{"formula": "F-43m phase of GaSb with S-for-Sb substitution at 6.25% of the Sb positions (doping level 1.1×10²¹ cm⁻³)", "case": "periodically repeated neutral impurity, at the pure host's r2SCAN+rVV10 lattice constants, SOC not included", "xc": "DFT (r2SCAN)", "remark": "the same calculation in HSE06 missed its lab check; the mass is rough, as the band is strongly mixed; the sampled k-points may miss some valleys", "electron optical mass [m0]": 0.230, "bare plasma frequency ωp [eV]": 2.57}
{"formula": "cubic ZnS (F-43m) with Al on 3.12% of the Zn sites (8.0×10²⁰ cm⁻³)", "case": "periodic array of neutral dopants, at the undoped r2SCAN lattice, no spin-orbit coupling", "xc": "DFT (r2SCAN)", "remark": "the same calculation in HSE06 missed its lab check; the sampled k-points may miss some valleys", "electron optical mass [m0]": 0.459, "bare plasma frequency ωp [eV]": 1.55}
{"formula": "F-43m phase of BP with C-for-B substitution at 6.25% of the B positions (doping level 2.7×10²¹ cm⁻³)", "case": "periodic neutral impurities, r2SCAN lattice of the undoped host, spin-orbit coupling neglected", "xc": "TASK on r²SCAN geometries", "remark": "the same calculation in HSE06 missed its lab check", "electron optical mass [m0]": 0.429, "bare plasma frequency ωp [eV]": 2.93}